{"compound": "La3LuO6", "space_group": "Cm", "method": "MACE-MPA-0 (machine-learned potential)", "formation energy from the elements [eV per atom]": -3.61}
{"compound": "HfPt2", "space_group": "I4/mmm", "method": "PBEsol", "formation energy from the elements [eV per atom]": -1.01}